First-principles data

- molybdenum (110) surface, bare before adsorption, with 14.3 × 10¹⁴ N atoms/cm² adsorbed, surface area of 0.84 nm² per cell: RPBE//r2SCAN+rVV10 (remark: a rebuilt layer, which a real surface needn't reach; r2SCAN+rVV10 missed its lab check on level shifts) vacuum level relative to the Fermi level 4.58 eV, ΔWF vs. unmodified surface 0.20 eV
- the reaction Al(CH3CH(CH2)CH3)2(Cp)* → Al(CH3CH(CH2)CH3)2* + (Cp)* on Al-terminated Al3Ti(110): r2SCAN+rVV10//rev-vdW-DF2 (remark: this method puts whole depositions too far uphill) reaction energy relative to isolated adsorbed species, without coadsorbate interactions -0.82 eV
- Sn(OMe)4 adsorbed on bare Cu(111), adsorbed as the whole molecule, 1.14 per square nanometre: r2SCAN+rVV10 (remark: this method missed its lab check; partly dissociated, with a bond stretched by over 18%) adsorbate binding energy Eb (more negative = stronger binding) -2.94 eV
- amorphous gallium zinc oxide with an atomic Ga:Zn ratio of 1:1, Ga atom (neighbours O at 1.83, 1.85 and 1.91 Å; H at 1.56 Å; nearest metal Zn at 2.85 Å; 1.56 Å from the defect) at interstitial H (charge -1; as H on metal; nearest metals Ga at 1.6 Å, Zn at 2.4 Å, Ga at 3.0 Å, Ga at 3.2 Å and Zn at 3.3 Å): r2SCAN ΔSCF (remark: not checked against measurements; a learned potential made the glass; usually not the lowest form at this charge; without the cell's charged background, about 0.2 eV higher per unit of positive charge) Ga 2p chemical shift in binding energy, referenced to the average of all Ga sites in the defect-free film -0.38 eV
- gas-phase abstraction Ni(acac)2 + OH → Ni(CH3C(O)CHC(CH2)O)(acac) + H2O, acac: acetylacetonate: ωB97M-V//ωB97X-D3(BJ) (remark: this method missed its lab check on activation energies; a ground state's spin is unsure) activation enthalpy ΔH‡ at 298 K (quartet pathway, relative to isolated reactants) -7.9 kJ/mol
- the gas-phase dissociative ionization e⁻ + HfCp(NH2)2 → Hf(NH2)2⁺ + Cp + 2 e⁻: B2GP-PLYP-D3(BJ)//ωB97X-D3(BJ) (remark: not checked against measurements) 0 K thermochemical threshold energy 10.67 eV
- P-substituted SiGe (F-43m, 0.926% P occupancy on the Ge site, 2.2×10²⁰ cm⁻³), neutral dopants arranged periodically in an ordered alloy, fixed undoped r2SCAN cell, without spin-orbit interaction: TASK on r2SCAN geometries (remark: not checked against measurements) EF − EC 0.099 eV
- TiN(100) (clean surface), MoO2Cl2 adsorbed on a full inhibitor layer of 1-hexyne (bound by BuCCH → C6H9* + ½ H2; 5.6 per nm²), A = 1.78 nm² per cell: rev-vdW-DF2//r2SCAN+rVV10 (remark: not checked against measurements) adsorption energy for molecular (undissociated) adsorption, negative if favourable -0.44 eV
- gaseous BH2(NH2), name: aminoborane: ωB97M-V without VV10//ωB97X-D3(BJ) electric dipole moment 1.90 D
- Ga₂O₃ (amorphous), Ga atom (bonded to 4 O at 1.86 to 1.91 Å), sample 2, generated by quenching, no defect introduced: HSE06 on r2SCAN geometries (remark: such values missed their lab check; a learned potential made the glass) NQCC C_Q for Ga-71 8.3 MHz
- O atom elimination from YOBr upon gas-phase electron capture to leave the YBr⁻ anion: r2SCAN-D4//ωB97X-D3(BJ) (remark: not checked against measurements) 0 K thermochemical threshold energy 6.12 eV
- InGaZnO₄ (amorphous), Ga atom (bonded to 5 O and 1 H; to 5 O without the defect; 1.83 Å from the defect) at interstitial H (charge -1; as H on metal; nearest metals Zn at 1.6 Å, Ga at 1.8 Å, Ga at 2.7 Å, In at 3.1 Å and Ga at 3.3 Å): HSE06 on r2SCAN geometries (remark: such values missed their lab check; a learned potential made the glass; usually not the lowest form at this charge) NQCC C_Q for Ga-71 -11.9 MHz
- the gas-phase reaction La(iBu)3 → La(iBu)2 + iBu: a collision-limit estimate on ωB97M-V//PBE0-D3(BJ) (remark: not checked against measurements) upper limit of log10 k∞ (k∞ in s⁻¹) at 200 °C -10.8, upper limit of log10 k∞ (k∞ in s⁻¹) at 300 °C -5.2, upper limit of log10 k∞ (k∞ in s⁻¹) at 400 °C -1.2
- amorphous TiO₂ surface bearing 4.1 OH groups per nm², reaction O-H* + Ti(NMe2)4 → O-Ti(NMe2)3* + HNMe2 (Ti(NMe2)4 = tetrakis(dimethylamido)titanium) at a full inhibitor layer of bis(dimethylamino)dimethylsilane (bound by SiMe2(NMe2)2 + H* → SiC4H12N* + C2H7N; 2.0 per nm²), less one molecule per cell,, in-plane cell area 1.46 nm², pressure of the gas 10 Pa: transition-state theory on HSE06-D3(BJ)//r2SCAN+rVV10 (remark: not checked against measurements; an unconfirmed saddle; one patch of a glass that a learned potential made; with estimated vibrations) log10 of the site-normalized net reaction rate in s⁻¹ at 150 °C, with competing channels neglected 0.4, log10 of the site-normalized net reaction rate in s⁻¹ at 250 °C, with competing channels neglected -1.1, log10 of the site-normalized net reaction rate in s⁻¹ at 350 °C, with competing channels neglected -2.1
- GaAs in F-43m, in compression along [111], other stresses relaxed: DFT-r2SCAN (remark: past the first instability in r2SCAN) lowest normal-mode frequency of a small supercell at 20% compression strain (center-of-mass translations omitted, negative for an unstable mode) 1.28 THz
- loss of one H atom from adsorbed CH₂C(O)O to the Rh(111) surface, leaving CHC(O)O* and H*: RPBE//rev-vdW-DF2 ETS − EIS, with the adsorbed reactant as initial state 0.65 eV